Ag3Zn2SbO6 in R-3c, no. 167
functional: HSE06
calculated band gap: 1.79 eV

Li2TiN2 in P-3m1, no. 164
functional: DD-r2SCANH
calculated band gap: 1.90 eV

SrTa2O6 in Pbcn, no. 60
functional: HSE06
calculated band gap: 6.06 eV
measured: SrTa2O6 (phase not stated): band gap 4.4 eV (powder)

orthorhombic La2TiO5
functional: G0W0 with spin-orbit coupling
calculated band gap: 5.69 eV

Mg2CdTe3 in Cc, no. 9
functional: HSE06 with spin-orbit coupling
calculated band gap: 2.42 eV

BaZnS2 in Pnma, no. 62
functional: HSE06
calculated band gap: 2.79 eV

Y3ScO6 in R-3, no. 148
functional: HSE06
calculated band gap: 6.22 eV

Ba2SrTeO6 in C2/m
functional: HSE06
calculated band gap: 5.27 eV

KPt2S3 in R-3m, no. 166
functional: HSE06
calculated band gap: 2.08 eV

DyAl3(BO3)4 in R32, no. 155
functional: r²SCAN
remark: 4f levels left out
calculated band gap: 6.25 eV

LaGaTe2 in P21/m, no. 11
functional: DD-RSH-CAM with spin-orbit coupling
calculated band gap: 1.31 eV

SmGaO3 in Pnma
functional: r2SCAN+rVV10
remark: 4f levels left out
calculated band gap: 4.65 eV

NaBaBi in P-62m, no. 189
functional: HSE06
calculated band gap: 0.84 eV

Pb3O4 in Pbam, no. 55
functional: HSE06
calculated band gap: 2.05 eV
measured: Pb3O4 (red lead, P42/mbc): band gap 2.25 eV

HgZn3S4 in Pmn21, no. 31
functional: r2SCANh
calculated band gap: 2.39 eV

ScNi3Si2 in Pmmn, no. 59
functional: r²SCAN
calculated band gap: 0.00 eV

ZnInAsTe in R3m
functional: HSE06
calculated band gap: 0.88 eV

Cs2SnAs2 in Ibam, no. 72
functional: r2SCAN+rVV10
calculated band gap: 1.31 eV

Zn2InSbO6 in R3, no. 146
functional: HSE06
calculated band gap: 3.09 eV

ErMgTl in P-62m, no. 189
functional: r²SCAN
remark: 4f levels left out
calculated band gap: 0.00 eV

K2Sb4O11 in C2/m, no. 12
functional: DD-r2SCANH with spin-orbit coupling
calculated band gap: 5.87 eV

DyCl3 in Cmcm, no. 63
functional: r2SCAN+rVV10
remark: 4f levels left out
calculated band gap: 4.00 eV

BaAu2P4 in Fddd, no. 70
functional: HSE06
calculated band gap: 0.68 eV

Ba8P5Br in I-4, no. 82
functional: HSE06
calculated band gap: 1.76 eV